DFT results

compound  space group  system  method  remark  result
trigonal Ru$_{2}$Ir$_{3}$Pt$_{2}$B$_{5}$  P3m1, no. 156  -  r2SCAN+rVV10  -  net magnetic moment μ 0.0 Bohr magnetons per atom
triclinic Ca$_{17}$CuMo$_{5}$ReO$_{36}$  P1, no. 1  -  r2SCAN  -  theoretical density 3.99 g/cc; E$_{hull}$ (compound itself excluded from the hull) 17 meV atom⁻¹
cubic Zn$_{4}$SeS$_{3}$  P$\bar{4}$3m, no. 215  P substituting for S  the study of a defect (r2SCAN+rVV10, against HSE06's band edges)  -  defect formation energy at mid-gap under the most favorable growth conditions 0.55 eV
Hf2Ta2N5  C2/m  -  r2SCAN  -  incompressibility 266 GPa
monoclinic Cu$_{2}$Ga$_{2}$TeS$_{3}$  C2, no. 5  Zn substituting for Cu  a hydrogen-like model (on r2SCAN's band mass)  a hydrogen-like estimate  dopant donor ionisation energy from the conduction-band edge 0.02 eV; deepest defect level measured from the nearest band edge 0.02 eV
BaGeN2  I-42d  (301) surface  r2SCAN+rVV10  may be polar  surface energy σ 1.4 J/m^2
monoclinic CsYTiNbO$_{6}$F  P2$_{1}$, no. 4  (001) face  HSE06, as a correction to r2SCAN  -  ionization energy of the lowest-energy surface (HSE06) 5.22 eV; EA (HSE06) 0.36 eV
ZrMnGe  Pnma  (210) surface  r2SCAN  -  WF 4.3 eV
tetragonal Ag$_{2}$CdGeSe$_{4}$  P$\bar{4}$2m, no. 111  -  HSE06 with spin-orbit coupling  -  offset of the lowest direct bandgap above the fundamental bandgap (HSE06 hybrid functional with spin–orbit interaction) 0.12 eV; HSE06 band gap reduction due to spin-orbit coupling 0.00 eV
hexagonal Pd$_{3}$Pt$_{3}$GeSb$_{2}$  P$\bar{6}$2m, no. 189  -  LDA  -  net magnetic moment μ 0.0 Bohr magnetons per atom
cubic Al$_{3}$Si  Pm$\bar{3}$m, no. 221  -  r2SCAN  -  net magnetic moment μ 0.0 Bohr magnetons per atom
Mg4CdTe5  I-4  -  DD-r2SCANH with spin-orbit coupling  -  lowest direct band-to-band transition energy minus band gap in DD-r2SCANH 0.00 eV
monoclinic Cu$_{2}$Ga$_{4}$O$_{7}$  C2/m, no. 12  -  r2SCAN+U+rVV10  -  volume 11 Å³ per atom
Ra2P  R-3m  (10-17) surface  r2SCAN+D4  -  surface energy σ 0.3 J/m^2
BeAl2C2  P-3m1  (0001) surface  r2SCAN  -  surface energy σ 1.4 J/m^2
monoclinic NaSbO$_{2}$(OH)$_{2}$  P2$_{1}$/c, no. 14  -  r2SCAN+rVV10  -  E$_{form}$ -1.5 eV/atom
rhombohedral Ti$_{3}$W$_{4}$C$_{7}$  R3, no. 146  -  r2SCAN  -  theoretical density 11.19 g/cc; E$_{hull}$ (compound itself excluded from the hull) 153 meV atom⁻¹; cohesive energy 7.48 eV/atom; density of states at the Fermi energy 0.36 per eV per atom
orthorhombic Ra$_{3}$SiO  Pnma, no. 62  (120) face  r2SCAN+rVV10  -  surface energy σ 0.6 J/m^2
rhombohedral Mg$_{3}$Sn$_{3}$O$_{6}$N$_{2}$  R$\bar{3}$m, no. 166  -  HSE06  -  net magnetic moment μ 0.0 Bohr magnetons per atom
IrAsSe  P21  neutral As vacancy, As-rich  r2SCAN+rVV10  -  formation enthalpy 3.9 eV
monoclinic Ba$_{4}$Sr$_{2}$C$_{9}$  C2/m, no. 12  -  r2SCAN  -  net magnetic moment μ 0.0 Bohr magnetons per atom
hexagonal Hf$_{2}$TaW$_{3}$  P6$_{3}$/mmc, no. 194  (11$\bar{2}$2) face  r2SCAN  -  WF 4.0 eV
hexagonal NaY$_{2}$Al$_{7}$C$_{7}$  P$\bar{6}$m2, no. 187  -  r2SCAN, harmonic  -  minimum optical phonon frequency at q = 0 (r2SCAN, imaginary given as negative) 62 1/cm; r2SCAN wavenumber of the highest optical mode at Γ excluding the non-analytical term 833 1/cm; lowest cell-doubling phonon frequency (r2SCAN, negative if imaginary) -79 1/cm; largest-magnitude imaginary frequency in the r2SCAN phonon spectrum (shown as negative, 0 if none) -79 1/cm; max. phonon freq. (r2SCAN) 854 1/cm
orthorhombic Mg$_{2}$ZnTe$_{3}$  Imm2, no. 44  -  r2SCAN+rVV10  -  theoretical density 4.35 g/cc; E$_{hull}$ (compound itself excluded from the hull) 15 meV atom⁻¹; cohesive energy 2.97 eV/atom